[r2SCAN] Ag7Co3 [C2/m]: density of states within about 0.2 eV of the Fermi level = 0.449 states/eV per atom, spin polarisation near the Fermi level = -44.42 %, largest spin moment on one atom = 2.050 μB